Calculated properties

Within r²SCAN+rVV10, ZrO₂ (polar orthorhombic Pca2₁) doped with Er on 6.25% of the cation sublattice and charge-balanced by vacancies on 1.56% of O sites (epitaxially strained to the (111) plane of the polar phase at 0% biaxial strain, in its own lowest-energy orientation, single Zr₃₀Er₂O₆₃ SQS) is found to have an effective coordination of Er atoms of 6.4, an average first-shell bond length of Er of 2.251 Å, an effective coordination of Zr atoms of 6.6, an average first-shell bond length of Zr of 2.144 Å, an effective coordination of O atoms of 3.4 and an average first-shell bond length of O of 2.147 Å.